DFT results

AlSnSb in P-3m1
functional: PBEsol
atomic volume: 31.4 Å³/atom

C₄H₇I₂NTe₂ in No. 9, +2.4% uniaxial strain along [001]
functional: HSE06
atomic volume: 19.4 Å³/atom